Simulation summary

| crystal | space group | functional | remark | highest-frequency Γ mode without LO–TO splitting [1/cm] |
|---|---|---|---|---|
| AlPGeS | P3m1 | LDA | without LO-TO splitting | 448 |